[LAK on r2SCAN geometries] underdense amorphous InGaZnO4 of density 5.53 g/cm³, O atom (bonded to 2 In, 1 Ga and 1 Zn; 3.50 Å from the defect) at interstitial H (charge +1; as a hydroxyl; nearest metals Zn at 2.5 Å, Ga at 2.7 Å, In at 2.8 Å, Zn at 2.9 Å and Zn at 3.0 Å) (remark: such values missed their lab check; a learned potential made the glass): electric quadrupole coupling constant C_Q of the O-17 nucleus = 1.12 MHz
[LAK on r2SCAN geometries] a-Ga2O3, O atom (bonded to 3 Ga; 3.16 Å from the defect) at interstitial H (charge -1; as a hydroxyl; nearest metals Ga at 2.5 Å, Ga at 2.5 Å, Ga at 2.6 Å, Ga at 2.7 Å and Ga at 2.7 Å) (remark: such values missed their lab check; a learned potential made the glass; metals trap two of the electrons, and in HSE06 such forms are almost never as stable as charge +1; includes a lasting rearrangement of the glass): electric quadrupole coupling constant C_Q of the O-17 nucleus = 4.26 MHz